Compound & Case & Method & Remark & Result \\
\hline
Si0.5Ge0.5(100)-(2×1), with one H on each dimer atom & etch step (*Si)2(*SiH)GeH + HCl(g) → (*Si)(*SiH)GeHCl + *SiH (HCl breaking the Ge-Si back bond), at a site where one Ge atom starts bonded to H at 1.54, Si at 2.40, Si at 2.41, Si at 2.44 Å, 1.22 nm² cell & HSE06-D3(BJ)//r²SCAN+rVV10 & not checked against measurements; one random arrangement of the alloy & adsorption energy E$_{ads}$ prior to reaction, with negative values for exothermic adsorption -0.24 eV; reaction energy relative to the separated reactants, at the most favorable site found 0.06 eV \\
β-Si3N4(0001) with 6.0 NH2 and 6.0 NH per nm² & reaction N-H* + SiI4 → N-SiI3* + HI (first ligand exchange), 1.50 nm² cell & r²SCAN+rVV10 & not checked against measurements & E$_{ads}$ of the unreacted molecule (negative = bound) -0.51 eV; E(separated products) − E(separated reactants) -0.36 eV; E$_{rxn}$ with the gaseous product still adsorbed, relative to the separated reactants -0.79 eV; desorption energy of the volatile product 0.42 eV \\
hydroxylated anatase TiO$_2$(001) with 4.7 terminal OH/nm² & reaction OH* + EtSH → SEt* + H2O (surface group's replacement), 1.28 nm² cell & ωB97M-V//r²SCAN+rVV10 & not checked against measurements & E$_{ads}$ of the unreacted molecule (negative = bound) -0.65 eV; E(separated products) − E(separated reactants) 0.41 eV; E$_{rxn}$ with the gaseous product still adsorbed, relative to the separated reactants -0.02 eV; desorption energy of the volatile product 0.43 eV \\
(111) surface of germanium with every outermost atom terminated by a single hydrogen atom & etch step (*Ge)SiHF2 + H2O(g) → *GeH + SiHF2(OH)(g) (H2O breaking the last Si-Ge back bond), 1.25 nm² cell & HSE06-D3(BJ)//r²SCAN+rVV10 & not checked against measurements & adsorption energy ΔE$_{ads}$ of the unreacted species (more negative = more strongly bound) -0.21 eV; net energy change from isolated reactants to isolated products -0.69 eV; energy of reaction from infinitely separated reactants to surface-bound products prior to desorption -0.92 eV; E$_{des}$ of the gaseous product 0.24 eV \\